Simulation summary

formula & case & theory & zero-point correction to E_ads before reaction [eV] \\
\hline
clean Si(001)-(2×1) modelled with a four-dimer supercell & reaction SiH2Cl2(g) → SiH2Cl* + Cl* (dissociative adsorption; the two halves go to facing atoms of two dimer rows) at whichever two nearby dimer atoms give the lowest path (bare Si and bare Si), slab model with a 1.18 nm² lateral cell & r2SCAN+rVV10 & 0.02 \\